First-principles data

DFT-HSE06 predicts that the complex formed by a Ga antisite on the As site and a N substitutional on As in GaAs (charge 0, spin 1, about Cs symmetry, nucleus: As with 4 Ga at 2.45 to 2.52 Å, 3.91 Å from the atom with the most spin, mean of 2 alike) (remark: the ground state is unsure) has a ⁷⁵As nuclear quadrupole coupling constant of 26.3 MHz, a η$_Q$ of 0.69, a net spin within the atom's Voronoi cell of 0.058 electrons, a PAW-sphere s spin population of the atom of 0.002 electrons, a site-projected net spin of p character (PAW sphere) of 0.029 electrons and a N$_d$↑ − N$_d$↓ in the atom's PAW sphere of 0.001 electrons.